First-principles data

With WC+SOC, we obtain for YSc2InN4 (space group P2/m, monoclinic) an electron effective mass of 0.28 m_e. Calculations on gallium vanadate (GaVO4) (space group Cmmm, orthorhombic) with AM05 yield an electron effective mass of 0.70 m_e. Calculations on ordered ZnS0.25Se0.5Te0.25 (space group I-4, tetragonal) with GLLB-SC yield an electron effective mass of 0.13 m_e. Calculations on GaAl2AsSb2 (space group Cm, monoclinic) with WC yield an electron effective mass of 0.18 m_e. Calculations on InGa2Sb3 (space group I-4m2) with DFT-r2SCAN (remark: doubtful: the gap is so narrow that the bands may be inverted) yield an electron effective mass of 0.02 m_e. With DFT-r2SCAN, we obtain for YScGaN3 (space group P3m1, trigonal) an electron effective mass of 0.39 m_e. Calculations on h-boron nitride (space group P6_3/mmc, hexagonal) ((0001) in-plane biaxial strain of +2.4%, no out-of-plane cell relaxation) with rev-vdW-DF2 yield an electron effective mass of 0.52 m_e. With PBE+D3, we obtain for Si3CO8 (space group C2, monoclinic) an electron effective mass of 0.65 m_e. Calculations on ordered CdS0.6Se0.4 (space group Cm, monoclinic) with DFT-PBE yield an electron effective mass of 0.09 m_e. With GLLB-SC, we obtain for YGe2SbTe5 (space group P3m1, trigonal) (at 1 GPa) an electron effective mass of 0.27 m_e. Calculations on Cd3ZnS4 (space group Pm) (+1% biaxial strain in the (001) plane, other dimensions held) with DFT-PBEsol yield an electron effective mass of 0.12 m_e. With DFT-PBE, we obtain for PbSrTi2O6 (space group Fm-3m) an electron effective mass of 0.65 m_e. Calculations on AgCuCl2 (space group P3m1, trigonal) ((0001) in-plane biaxial strain of +3.6%, no out-of-plane cell relaxation) with DFT-r2SCAN yield an electron effective mass of 0.28 m_e. With DFT-r2SCAN, we obtain for 6H-SiC (space group P63mc) an electron effective mass of 0.59 m_e. As measured, SiC (P63mc) has an electron mass of 0.69 m_e (6H). Calculations on Sn3S4Se2 (space group P-3m1, trigonal) ((0001) in-plane biaxial strain of +1.5%, no out-of-plane cell relaxation) with PBE+D3(BJ) yield an electron effective mass of 0.37 m_e. With DFT-PBE, we obtain for ordered GaSe0.25S0.75 (space group P3m1, trigonal) (biaxial ε_∥ = -0.75%, (0001) plane) (remark: doubtful) an electron effective mass of 0.57 m_e.